Calculated properties

Calculations on orthorhombic Ag2Cd4InGaSe8 (Amm2) with PET-OMat-S (machine-learned potential) yield a bulk elastic modulus of 45 GPa.
With PET-OMat-S (machine-learned potential), we obtain for monoclinic Ba2VSe4 (P21/m) a bulk elastic modulus of 24 GPa.
With PBEsol, we obtain for BaSeAs2O8 (C2/m) a bulk elastic modulus of 53 GPa.
Calculations on tetragonal WZnAl2 (I-4m2) with PET-MAD-S 1.6 (machine-learned potential) yield a bulk elastic modulus of 158 GPa.
With MACE-MPA-0 (machine-learned potential), we obtain for rhombohedral MnFe2Pd3Ni3 (R32) a bulk elastic modulus of 152 GPa.
Calculations on rhombohedral SrIrCuZn (R3m) with PET-MAD-S 1.6 (machine-learned potential) yield a bulk elastic modulus of 71 GPa.
Calculations on tetragonal Y2Ni2O5 (P42/m) with PET-MAD-S 1.6 (machine-learned potential) yield a bulk elastic modulus of 168 GPa.
Calculations on triclinic Sc5Ru (P-1) with PET-OMat-S (machine-learned potential) yield a bulk elastic modulus of 61 GPa.
With r2SCAN, we obtain for monoclinic Ta3NbNi2Si4 (Cm) a bulk elastic modulus of 229 GPa.
With PBEsol, we obtain for AgCu3Au4Sn4 (C2/m) a bulk elastic modulus of 107 GPa.
Calculations on triclinic HfSn2S2Te3Se (P1) with rVV10 yield a bulk elastic modulus of 27 GPa.
Calculations on BaRh2Sb (R-3m) with PET-OMat-S (machine-learned potential) yield a bulk elastic modulus of 70 GPa.